Compound  Symmetry  Theory  Result
tetragonal VTiSc2Si2  P-4m2  DFT (PBE)  density 3.89 g/cm³; energy above competing phases 20 meV/atom; cohesive energy 5.33 eV/atom; states at Fermi level 0.92 per eV per atom
orthorhombic IrRhEu  Imma  DFT (PBEsol)  energy to lift an f electron into the empty bands, in the Hubbard-I limit 6.2 eV
rhombohedral Sn2Rb2O3  R-3m  r2SCAN meta-GGA  density 4.65 g/cm³; energy above competing phases -62 meV/atom; cohesive energy 3.93 eV/atom
monoclinic tantalum pentabromide (TaBr5)  C2/m  rev-vdW-DF2  computed band gap 1.93 eV
γ′-Fe4C  -  r2SCAN meta-GGA  volume 11.0 Å³ per atom
cubic CoAgTl2F6  Fm-3m  r²SCAN+rVV10  volume 14.8 Å³ per atom
tetragonal zinc aluminum selenide (ZnAl2Se4)  I-42m  r2SCAN meta-GGA  net magnetic moment 0.00 μB per atom
hexagonal HfSc2LiC2  P63/mmc  r2SCAN meta-GGA  volume 17.4 Å³ per atom
Cs3Sn3SiCl13  R3  HSEsol  net magnetic moment 0.00 μB per atom
RbPd2Tl2  I4/mmm  r2SCAN meta-GGA  volume 26.4 Å³ per atom
triclinic Mg2Ge3O10H4  P1  PBEsol, fully quasi-harmonic  mean linear thermal expansion at 300 K in the full quasi-harmonic approximation by PBEsol 8.9 10⁻⁶/K
MoSi2-type FeAl2  I4/mmm  DFT (PBE)  density 4.75 g/cm³; energy above competing phases -26 meV/atom; cohesive energy 4.28 eV/atom; states at Fermi level 0.04 per eV per atom